- OH-terminated amorphous HfO2 (6.7 OH nm⁻²), reaction HfCl4 → HfCl3* + Cl* at a full inhibitor layer of methanesulfonic acid (bound by MeSO3H + OH* → CH3SO3* + H2O; 4.2 per nm²), less one molecule per cell,, lateral cell area 1.19 nm², under 10 Pa of gas: transition-state theory on HSE06-D3(BJ)//r2SCAN+rVV10 (remark: not checked against measurements; one patch of a glass that a learned potential made; other bonds change too; the product can fall back, so it assumes a further step that takes 1 s; the reference layer relaxed to a lower form; with estimated vibrations) log10 of the net rate per site in s⁻¹, ignoring competing reactions (150 °C) -8.5, log10 of the net rate per site in s⁻¹, ignoring competing reactions (250 °C) -7.8, log10 of the net rate per site in s⁻¹, ignoring competing reactions (350 °C) -8.7
- methylated amorphous SiO2 with 2.8 Si-CH3/nm² and 1.4 OH/nm² (model of SiOCH), reaction OH* + tBuCOOH → O2CtBu* + H2O (tBuCOOH = pivalic acid), lateral cell area 1.45 nm², under 10 Pa of gas: transition-state theory on HSE06-D3(BJ)//r2SCAN+rVV10 (remark: r2SCAN+rVV10 missed its lab check on sticking probabilities; one patch of a glass that a learned potential made; the slab may have a lower form) log10 of the net rate per site in s⁻¹, ignoring competing reactions (150 °C) -4.1, log10 of the net rate per site in s⁻¹, ignoring competing reactions (250 °C) -3.6, log10 of the net rate per site in s⁻¹, ignoring competing reactions (350 °C) -3.2, log10 of the net rate per site in s⁻¹, ignoring competing reactions (450 °C) -2.9